First-principles data

formula & space group & system & theory & remark & result \\
\hline
the gas-phase protolysis Zn(C2H5)2 + N2H4 → Zn(NH2NH)(C2H5) + C2H6 & - & - & PBE0-D3(BJ)//ωB97X-D3(BJ) & the same calculation in ωB97M-V missed its lab check on activation energies & activation enthalpy at 298 K (from separated reactants, singlet path) 85.4 kJ/mol \\
4H-SiC & P63mc & Cl on C's site next to a vacancy of C, 4H polytype, charge +2, spin 1/2, on the quasi-cubic site of C and the quasi-cubic site of C, about C1 symmetry, nucleus: C with 4 Si at 1.87 to 2.04 Å, 3.41 Å from the atom with the most spin & r²SCAN on HSE06 geometries & in a test radical the isotropic part was over 25% off the all-electron value & isotropic ¹³C hyperfine coupling a 43.0 MHz; axial ¹³C hyperfine coupling b (A∥ = a + 2b) 4.32 MHz \\
CsCl-type RuSi & Pm$\bar{3}$m & - & LAK & not checked against measurements & product ρλ of resistivity and mean free path (constant mean free path) 17.3 ×10⁻¹⁶ Ω m² \\
gaseous [LiF]2 & - & name: lithium fluoride dimer & B2GP-PLYP-D3(BJ)//ωB97X-D3(BJ) & not checked against measurements & vertical ionization energy 12.26 eV; adiabatic ionization energy 10.58 eV \\
the gas-phase dissociative ionization e⁻ + ReO2F3 → ReOF3 + O⁺ + 2 e⁻ & - & - & ωB97M-V//ωB97X-D3(BJ) & not checked against measurements & thermochemical threshold energy at 0 K 19.19 eV \\
rupture of the Ge–N bond of Ge(OH)$_3$-NH$_2$ (a molecular model of the oxidised surface of germanium nitride) by the HF$_2$⁻ anion in water & - & 3 further explicit waters, etchant at 1 mol/L, associative path & ωB97M-V/SMD//B3LYP-D4 & this method missed its lab check & Gibbs energy barrier at 25 °C (largest rise from the reactants or any minimum reached first) 27.1 kJ/mol; log10 of the Eyring rate per bond in s⁻¹ (25 °C, 1 mol/L of etchant) 8.0; log10 of the second-order Eyring rate constant per bond in L mol⁻¹ s⁻¹ (25 °C, dilute limit) 8.0 \\
missing O atom with H added, near the boundary of amorphous SiO$_2$ on amorphous InGaZnO$_4$ & - & 5.6 Å into the amorphous SiO2 from interface 1 & r2SCAN & one site in one model; the passivant doesn't stay bonded at the defect; an unsure charge correction; its depth differs with its charge; not checked against measurements & passivation reaction energy (negative if exothermic) exchanging atoms with H2 molecules (Fermi level at mid-gap of amorphous InGaZnO4) -1.40 eV \\
gas-phase oxidative addition Ru(chd)(CO)2 + NH3 → RuH(NH2)(chd)(CO)2 & - & chd: 1,3-cyclohexadiene & PW6B95-D3(BJ)//ωB97X-D3(BJ) & the same calculation in ωB97M-V missed its lab check on transition metals' reaction enthalpies & reaction enthalpy at 298 K 29.3 kJ/mol \\
low-density a-InGaZnO$_4$ (ρ = 5.24 g/cm³) & - & O atom (bonded to 2 In and 1 Ga at 1.84 to 2.25 Å), defect-free, quenched sample 2 & LAK on r²SCAN geometries & such values missed their lab check; a learned potential made the glass & quadrupole coupling C_Q of ¹⁷O 3.65 MHz \\
unimolecular decomposition of TiBr$_4$(g) to TiBr$_3$(g) and Br(g) & - & - & ωB97M-V//ωB97X-D3(BJ) & not checked against measurements; unsure, as CCSD(T) disagrees & bond dissociation energy at 0 K 2.84 eV \\
the gas-phase dissociative ionization e⁻ + WMe4 → WMe3⁺ + CH3 + 2 e⁻ & - & - & CCSD(T)//ωB97X-D3(BJ) & not checked against measurements; a ground state's spin is unsure & thermochemical threshold energy at 0 K 9.92 eV \\
TiO$_2$/ZrO$_2$ superlattice (rutile phase, (001) stacking) & - & 2 and 1 cation planes in turn, stress-free, space group Cmcm, the ideal rutile cell's axes a ≤ b, single domain at 0 K and fixed strain & LDA & the same calculation in r2SCAN+rVV10 missed its lab check; the rutile cell can't hold a distortion that may lower it; undoped rutile TiO2 comes out much too soft & permittivity between fields of ±1 MV/cm (normal to the layers) 99.6; polarization induced by 1 MV/cm (normal to the layers) 8.73 μC/cm²; energy density stored at 1 MV/cm (normal to the layers) 4.33 J/cm³ \\
the reaction TiBr4* + SiH3* → TiBr3* + SiH3Br* on Si-terminated TiSi(210) (axes b < c < a) & - & - & optB88-vdW//rev-vdW-DF2 & the same calculation in rev-vdW-DF2 missed its lab check; a lower minimum lies just before the saddle & activation barrier from the separately adsorbed reactants 0.70 eV \\
bare W(110) versus amorphous TiO2 with 4.1 OH per nm² & - & initial uptake of tetrakis(dimethylamido)hafnium after the inhibitor trimethoxy(propyl)silane (100 Pa; a full layer wherever it stays), precursor at 10 Pa & transition-state theory on rev-vdW-DF2//r²SCAN+rVV10 (no better than guessing on published processes) & this method missed its lab check on sticking probabilities; first steps on ideal surfaces, not a film's selectivity; one patch of a glass that a learned potential made; this approach missed its lab check on selectivity; uptake on TiO2 is rough & log10 of the uptake rate on W(110) over that on TiO2 (150 °C) -8.9 \\
Ge & Fd$\bar{3}$m & in tension along [100], other stresses relaxed & r2SCAN & - & transverse strain (perpendicular to the load and to [010], at 1% tensile strain) -0.3 %; transverse strain (perpendicular to the load and to [010], at 2.5% tensile strain) -0.6 %; transverse strain (perpendicular to the load and to [010], at 5% tensile strain) -1.2 %; transverse strain (perpendicular to the load and to [010], at 7.5% tensile strain) -1.6 %; transverse strain (perpendicular to the load and to [010], at 10% tensile strain) -1.9 %; transverse strain (perpendicular to the load and to [010], at 12.5% tensile strain) -2.3 % \\
the aqueous oxidation of the Si-Ge bond of SiH3-GeH3 (a cluster model of SiGe) by HO2⁻ & - & 3 further explicit waters, etchant at 1 mol/L, multistep oxidation & ωB97M-V/SMD//B3LYP-D4 & this method missed its lab check; ωB97M-V's barriers for Ge and SiGe are far above those from measured etch rates & Gibbs energy barrier at 25 °C (largest rise from the reactants or any minimum reached first) 48.5 kJ/mol; log10 of the Eyring rate per bond in s⁻¹ (25 °C, 1 mol/L of etchant) 4.3; log10 of the second-order Eyring rate constant per bond in L mol⁻¹ s⁻¹ (25 °C, dilute limit) 4.3 \\
gas-phase dissociative electron attachment e⁻ + SiH2(PMe3) → SiH(PMe3)⁻ + H & - & - & ωB97M-V//ωB97X-D3(BJ) & not checked against measurements & thermochemical threshold energy at 0 K 2.84 eV \\
the reaction TaNBr3* + H* → TaNBr2* + HBr* on N-terminated ε-TaN(10-11) & - & - & r²SCAN+rVV10//rev-vdW-DF2 & the same calculation in rev-vdW-DF2 missed its lab check; only an estimate, as no saddle converged & activation barrier from the separately adsorbed reactants 2.47 eV \\
Mo adatom on the bcc Mo(211) surface & - & ideal cut & PBEsol & the same calculation in r2SCAN missed its lab check & migration barrier (along [-111]) 0.63 eV; activation energy of diffusion, formation plus migration (along [-111]) 1.66 eV; migration barrier (across [-111]) 1.20 eV; activation energy of diffusion, formation plus migration (across [-111]) 2.23 eV \\
reactant complex of the gas-phase reaction Ru(C6H6) + Si(OH)3(Si(OH)3) → Ru(Si(OH)3)2(C6H6) & - & triplet; second reactant: a molecular model of an oxygen vacancy, which is an Si-Si bond; surface modeled: silica & r²SCAN-D4//ωB97X-D3(BJ) (ωB97X-V for some structures) & not checked against measurements & enthalpy at 298 K relative to the separated reactants -97.6 kJ/mol \\
amorphous Si$_3$N$_4$ with 4.3×10¹⁴ cm⁻² NH$_2$ and 4.3×10¹⁴ cm⁻² NH & - & reaction N-H* + Ru(tmm)(CO)3 → N-Ru(CO)3(tmm·H)* (Ru(tmm)(CO)3 = tricarbonyl(trimethylenemethane)ruthenium) at a full inhibitor layer of hexafluoroacetylacetone (enol) (bound by Hhfac + NH2* → C5HO2F6* + NH3; 1.7 per nm²), 1.16 nm² cell & optB88-vdW//r²SCAN+rVV10 & not checked against measurements; its edge-sharing tetrahedra may be unusually reactive; one patch of a glass that a learned potential made; the slab has a lower form & reaction energy (from the separated reactants to the adsorbed products) 0.89 eV \\
one Cr atom on free-standing graphene with a 555-777 divacancy & - & - & r²SCAN+rVV10 & not checked against measurements; assumes that the spin changes freely & barrier to pass through the sheet from where it lands 3.26 eV \\
cyclo[CH(SiI$_3$)CHCHCHCH]* → cyclo[CH(SiI$_2$)CHCHCHCH]* + I* on Si-terminated C54-TiSi$_2$(111) & - & - & harmonic transition-state theory on r²SCAN+rVV10//rev-vdW-DF2 & the same calculation in rev-vdW-DF2 missed its lab check on barriers; the barrier may be too low, as DFT didn't follow the whole path & log10 of the forward rate constant in s⁻¹ (200 °C) 4.7; log10 of the forward rate constant in s⁻¹ (300 °C) 6.4; log10 of the forward rate constant in s⁻¹ (400 °C) 7.6; log10 of the backward rate constant in s⁻¹ (300 °C, per site at unit coverages) -3.2; log10 of the reaction probability per collision from the gas (300 °C) -5.2 \\
amorphous In-Ga-Zn oxide (In:Ga:Zn = 1:3:2) & - & In atom (bonded to 5 O at 2.02 to 2.33 Å), defect-free, quenched sample 1 & HSE06 on r²SCAN geometries & such values missed their lab check, which had only other elements; a learned potential made the glass & quadrupole coupling C_Q of ¹¹⁵In -345 MHz \\
hydroxylated monoclinic HfO2(001), with 7.6 bridging OH per nm² & - & Sn atom (in C6H18N3Sn; bonded to 3 N, and to 3 O of the surface) of the adsorbed product of the step O-H* + Sn(NMe2)4 → O-Sn(NMe2)3* + HNMe2, coverage 0.95 per nm² & HSE06 ΔSCF on r²SCAN+rVV10 geometries & its lab check passed, but had no case like this; its calibration, in a metal, may not carry over; the product may have lower forms & core-level Sn 3d5/2 binding energy (from the vacuum level of the adsorbate-free surface, calibrated to one measured line) 491.21 eV \\
RhAl & Pm-3m & interstitial O, under 1 bar each of H2O and H2, if no compound forms & RPBE on rescaled r²SCAN geometries & not checked against measurements & log10 of the solubility in O atoms per host atom (100 °C) -38.5; log10 of the solubility in O atoms per host atom (400 °C) -22.1; log10 of the solubility in O atoms per host atom (800 °C) -14.3 \\
Ru(0001) clean surface & - & reaction MoO2Cl2 → MoO2Cl* + Cl* (dissociative adsorption), 1.01 nm² cell & r²SCAN+rVV10 & this method missed its lab check on barriers; no saddle was found; the barrier from the intact adsorbed state is unknown & activation barrier (from the start of the path) 0.00 eV \\
gas-phase dissociative electron attachment e⁻ + Sb(SiMe3)2 → Sb(SiMe3) + SiMe3⁻ & - & - & CCSD(T)//ωB97X-D3(BJ) & not checked against measurements & thermochemical threshold energy at 0 K 1.56 eV \\
oxidation by H$_2$O$_2$(aq) combined with H$_3$O⁺ of the indium-arsenic bond in the In(OH)$_2$(H$_2$O)-AsH$_2$ cluster used to model InAs & - & 3 further explicit waters, etchant at 1 mol/L, its parts already together, multistep oxidation & ωB97M-V/SMD//B3LYP-D4 & this method missed its lab check; includes the metal's uptake of water; the metal may hold too few waters & Gibbs energy of the reactant complex relative to the separated reactants (25 °C) -57.3 kJ/mol; Gibbs energy of the first intermediate relative to the separated reactants (with the bond whole and no new group other than water on the metal after the oxidant has split, 25 °C) -300.6 kJ/mol; Gibbs energy of the second transition state relative to the separated reactants (2 H transfers, 25 °C) -293.9 kJ/mol; Gibbs energy of the second intermediate relative to the separated reactants (with the bond whole and no new group other than water on the metal after the oxidant has split, 25 °C) -321.6 kJ/mol; Gibbs energy of the third transition state relative to the separated reactants (In-O forms, 25 °C) -308.4 kJ/mol; Gibbs energy of the third intermediate relative to the separated reactants (with the bond whole and a new group other than water on the metal after the oxidant has split, 25 °C) -323.0 kJ/mol \\
gas-phase dissociative attachment (e + LaCl$_2$(SH) → SH⁻ + LaCl$_2$) & - & - & CCSD(T)//ωB97X-D3(BJ) & not checked against measurements & thermochemical threshold energy at 0 K 1.72 eV \\
the gas-phase reaction Ta(nBu)Cl4 → TaCl4 + nBu & - & - & ωB97M-V//PBE0-D3(BJ) & - & bond dissociation enthalpy at 298 K 210.1 kJ/mol; Gibbs energy of reaction at 298 K and 1 bar 150 kJ/mol; Gibbs energy of reaction at 500 K and 1 bar 108 kJ/mol; Gibbs energy of reaction at 700 K and 1 bar 67 kJ/mol \\
polar o-Hf$_{0.5}$Zr$_{0.5}$O$_2$ with 6.25% of the cations replaced by Y and 1.56% of the O sites left vacant as compensation & - & (001) film at +3% biaxial strain, one quasi-random Hf15Zr15Y2O63 cell, uniform polarization reversal through the tetragonal structure & LDA & not checked against measurements; the tetragonal structure is no minimum here, so the path may pass by others & energy of the reversed state relative to the start, with the dopants left in place 12.7 meV per formula unit; spontaneous polarization (half the charge switched along c) 42.5 μC/cm² \\